Computed values

r2SCAN+rVV10 gives KCmSiS4 in P21, monoclinic an electrons per atom (filled shells, S 3p) of 4.7 and a band centre from the valence band top (filled shells, S 3p) of -1.90 eV. r2SCAN meta-GGA predicts that Rb2CeTe3O12 in R-3m has an electrons per atom (filled shells, Te 5s) of 0.7, a band centre from the valence band top (filled shells, Te 5s) of -9.61 eV, an electrons per atom (filled shells, Te 5p) of 1.2, a band centre from the valence band top (filled shells, Te 5p) of -5.54 eV, an electrons per atom (filled shells, O 2p) of 5.0 and a band centre from the valence band top (filled shells, O 2p) of -2.18 eV. r2SCAN meta-GGA gives Ti3MnFe4 in P4/mmm, tetragonal an electrons per atom (filled shells, Ti 3d) of 2.9, a band centre from the Fermi level (filled shells, Ti 3d) of -1.89 eV, an electrons per atom (filled shells, Mn 3d) of 5.8, a band centre from the Fermi level (filled shells, Mn 3d) of -2.13 eV, an electrons per atom (filled shells, Fe 3d) of 6.8 and a band centre from the Fermi level (filled shells, Fe 3d) of -2.23 eV. r2SCAN+rVV10 predicts that C15H14O2S in P-1 has an electrons per atom (filled shells, C 2p) of 2.8, a band centre from the valence band top (filled shells, C 2p) of -5.04 eV, an electrons per atom (filled shells, H 1s) of 0.6, a band centre from the valence band top (filled shells, H 1s) of -5.80 eV, an electrons per atom (filled shells, O 2p) of 4.6 and a band centre from the valence band top (filled shells, O 2p) of -4.22 eV.